## Y4AuO7 (space group C2/m), 197Au Mössbauer spectrum
r2SCAN results
QS(Au): 5.39 mm/s
principal component of the electric field gradient at the gold site: 50.8 ×10²¹ V/m²
electric field gradient asymmetry η at the gold nucleus: 0.09